Simulation summary

| crystal | symmetry | theory | B_0 [GPa] |
|---|---|---|---|
| CrN4TiZr2 | P2/m, No. 10 | PET-OMat-S (machine-learned potential) | 222 |
| Nb5S4 | I4/m, No. 87 | PET-OMat-S (machine-learned potential) | 138 |
| Cu2InGaO4 | P-3m1 | PBE | 126 |
| HfZr2Si3C6 | P31m | MACE-MPA-0 (machine-learned potential) | 162 |